DFT results

DFT (r2SCAN) predicts that molybdenum interstitial in amorphous W50Si20N30 (geometry-optimized from the largest cavities, site average) (remark: a learned potential made the glass) has a Bader charge of Mo (at rest) of 0.70 e, a Bader volume of Mo (at rest) of 13.3 Å³, a magnetic moment of Mo (at rest) of 0.0 μB and a distance from Mo to its nearest atom (at rest) of 2.05 Å. r2SCAN on r2SCAN+rVV10 geometries predicts that a surface Mo atom (bonded to 10 Mo, and to C of the adsorbate; level with the adsorbate-free surface's top heavy atom; one of 2 alike) beside reacted GaEt3 (split into C4H10Ga (on Mo) and C2H5 (on Mo)) on pristine molybdenum (110) substrate (coverage = 0.89/nm2) (remark: other products may be lower) has a Bader charge of Mo (ground state) of 0.10 e and a Bader charge of Mo (with the core hole, counting its charge) of -0.33 e. r2SCAN on r2SCAN+rVV10 geometries gives a Mo atom (in Cl4HMoO; bonded to O and 4 Cl, and to O of the surface) of the adsorbed product of the step O-H* + MoOCl4 → O-MoCl4(OH)* on α-cristobalite SiO2(101) with 4.9 single silanols per nm² (coverage 0.61 per nm²) (remark: the product may have lower forms) a Bader charge of Mo (ground state) of 2.52 e. r2SCAN on r2SCAN+rVV10 geometries predicts that a Mo atom (in F6Mo; bonded to 6 F, and to O of the surface) of reacted MoF6 (turned into F6MoO (with O from the slab, on In and Zn)) on OH-terminated amorphous InGaZnO4 (6.9 OH nm⁻²) (coverage = 0.86/nm2) (remark: one small patch, and a learned potential made the glass; the surface is metastable, as it has a lower form; other products may be lower; less sure, as electrons probably drifted into a level that the hole pulls down) has a Bader charge of Mo (with the core hole, counting its charge) of 2.68 e and an adsorbate's gain of Bader electrons with the core hole (which overstates the charge transfer) of 0.80. r2SCAN+rVV10 gives one Mo atom on free-standing monolayer 1H-MoTe2 with one Mo vacancy (adsorbed state, relaxed) a Bader charge of Mo of 0.65 e, a Hirshfeld moment of Mo of 2.65 μB, a net spin moment of 2 μB and a shortest Mo-Te distance of 2.57 Å. DFT (r2SCAN) gives Mo_Nb in niobium(III) nitride [P-6m2] a Bader charge of Mo of 1.22 e, a magnetic moment of Mo of 0.0 μB, a relaxation volume of -1.7 Å³, a shortest Mo-N distance of 2.21 Å and a shortest Mo-Nb distance of 2.87 Å. r2SCAN+rVV10 gives a single Mo adatom on suspended graphene containing a triple vacancy (adsorbed state, relaxed) a Bader charge of Mo of 1.48 e, a Hirshfeld moment of Mo of 1.43 μB, a net spin moment of 1.01 μB and a shortest Mo-C distance of 2.06 Å. r2SCAN on r2SCAN+rVV10 geometries predicts that a Mo atom (in ClMoO2; bonded to 2 O and Cl, and to Ge of the surface) of reacted MoO2Cl2 (split into ClMoO2 (on Ge and Si) and Cl (on Si)) on pristine Si0.5Ge0.5(100) with buckled dimers in a p(2×2) arrangement (coverage = 0.82/nm2) (remark: one random arrangement of the alloy; other products may be lower) has a Bader charge of Mo (ground state) of 1.82 e. r2SCAN+rVV10 gives one Mo atom on free-standing monolayer 1H-MoS2 with two S vacancies, one in each face and as close as they can be (where it lands) a Bader charge of Mo of 0.54 e, a Hirshfeld moment of Mo of 1.70 μB, a net spin moment of 2 μB and a shortest Mo-Mo distance of 2.56 Å.